Computed values

crystal; space group; functional; result
BaHCl3; P21/c, monoclinic; r²SCAN+rVV10; "electron effective mass at 19° from the c axis 0.49 m_0; electron effective mass along b 0.55 m_0; effective mass of conduction electrons along a direction inclined 19° to the reciprocal lattice vector a* 0.57 m_0"
ZrNiCu4; F-43m, cubic; r2SCAN; "mean atoms-in-molecules (AIM) charge on Zr 1.64 e; mean atoms-in-molecules (AIM) charge on Ni -0.34 e; mean atoms-in-molecules (AIM) charge on Cu -0.32 e"
ErAuSn; P63mc; r2SCAN; "shear modulus 47.3 GPa; E 120 GPa; Poisson's coefficient ν 0.27; density ρ 11.6 g/cm3; bulk modulus (K) 86.0 GPa; universal anisotropy index A^U 0.27"
KLi2AcAs2; P-3m1, trigonal; r²SCAN+rVV10; "electron density-of-states effective mass 2.2 m_0; effective conduction band density of states (300 K) 8.4e+19 cm^-3; CB1–CB2 separation 1.48 eV; hole effective mass 0.61 m_0; valence-band density-of-states effective mass 1.2 m_0; N_V (300 K) 3.3e+19 cm^-3"
FeAsO4; Imma; r²SCAN+U; "dE_g/dP 2.1 meV/GPa; theoretical bandgap volume deformation potential α_V -0.19 eV; theoretical change in the smallest direct energy gap per unit volumetric strain -0.17 eV; d ln M/d ln V 0.07; bulk modulus (K) 93.7 GPa"
TaV2Se2S4; P3m1; r²SCAN+rVV10; "⟨V_Bader⟩(Ta) 13.2 Å³; ⟨V_Bader⟩(V) 9.2 Å³; ⟨V_Bader⟩(Se) 25.6 Å³; ⟨V_Bader⟩(S) 23.9 Å³"
Fe2Pt3; Fdd2; r2SCAN; "volume magnetization μ_0M 1.24 T; spin polarisation at the Fermi level -51 %"
CuNi2Fe3(PO4)6; R3, rhombohedral; r²SCAN+U; magnetic moment 0.42 μB per atom
Sc4C2AsS; P-6m2, hexagonal; r2SCAN; "mean atoms-in-molecules (AIM) charge on Sc 1.74 e; mean atoms-in-molecules (AIM) charge on C -2.17 e; mean atoms-in-molecules (AIM) charge on As -1.23 e; mean atoms-in-molecules (AIM) charge on S -1.38 e"
VSe2 (vanadium(IV) selenide); C2/m, monoclinic; r²SCAN+rVV10; "wavelength of the dip in R(λ) 450 nm; minimum reflectance of the dip 31 %"
SrZn2Si2; P4/nmm, tetragonal; r2SCAN; heat of formation -0.32 eV per atom
W2(PO4)3; P21/c, monoclinic; r²SCAN+U; heat of formation -2.33 eV per atom
KTlFe2Br8; P-1; r²SCAN+U+rVV10 shifted to the HSE06 gap; "direct absorption edge (α = 1 μm⁻¹) 3.02 eV; theoretical offset of the absorption onset above the band gap 0.07 eV; direct absorption edge (α = 10 μm⁻¹) 3.15 eV; absorption coefficient at 589 nm from direct transitions 0.00 per μm; ideal PCE at 0.5 μm absorber thickness (direct transitions only) 4.4 %"
RbLiSeO4; P63, hexagonal; r²SCAN shifted to the HSE06 gap; "direct absorption edge (α = 1 μm⁻¹) 6.98 eV; theoretical offset of the absorption onset above the band gap 0.86 eV; direct absorption edge (α = 10 μm⁻¹) 7.29 eV; absorption coefficient at 589 nm from direct transitions 0.00 per μm; ideal PCE at 0.5 μm absorber thickness (direct transitions only) 0.0 %"
Sr2Ni5Ga4; Fmmm, orthorhombic; r2SCAN; "ε″ (interband, 3 eV) 9.4; ε″ (interband, 5 eV) 6.1"
Sr3Mg2; P4/mmm, tetragonal; r2SCAN; "shear modulus 11.0 GPa; E 27.2 GPa; Poisson's coefficient ν 0.24; density ρ 2.53 g/cm3; bulk modulus (K) 17.6 GPa; universal anisotropy index A^U 1.1"
defect chalcopyrite cadmium indium telluride; -; r²SCAN+rVV10; "mean atoms-in-molecules (AIM) charge on Cd 0.57 e; mean atoms-in-molecules (AIM) charge on In 0.81 e; mean atoms-in-molecules (AIM) charge on Te -0.55 e"
KFeCl4 (potassium tetrachloridoferrate(III)); Pnna, orthorhombic; r²SCAN+U+rVV10; "hole eff. mass (b direction) 8.8 m_0; c-axis hole effective mass 16 m_0; hole mass along the a-axis 19 m_0"
Si2(CN2)N2; Aea2, orthorhombic; r2SCAN; "V_zz(Si) -0.76 ×10²¹ V/m²; η of the EFG at Si 0.77; V_zz(C) -3.25 ×10²¹ V/m²; η of the EFG at C 0.05"
Cu3Pt3Se8; R-3m, rhombohedral; r2SCAN; volume 21.1 Å³ per atom
ScNi3Ge2; P6/mmm; r2SCAN; "free-carrier plasma energy without interband screening 4.50 eV; minimum unscreened ħω_p over polarizations 3.29 eV; energy of the lowest plasmon mode 17.85 eV; solar absorptance of an opaque sample 46 %; T_lum (film thickness 10 nm) 28 %; width of the hyperbolic frequency range 0.00 eV"
HfAgAu4; C2/m; r2SCAN; "shear modulus 28.7 GPa; E 80.7 GPa; Poisson's coefficient ν 0.40; density ρ 16.5 g/cm3; bulk modulus (K) 131 GPa; universal anisotropy index A^U 14"
GdTaO4; Cmc21; r2SCAN; "O 2p orbital occupancy per atom 4.9; occupied O 2p band centre relative to the VBM -2.14 eV"
RhIrPt14; Amm2, orthorhombic; r2SCAN; "rhodium site moment 0.90 μB; iridium site moment 0.57 μB"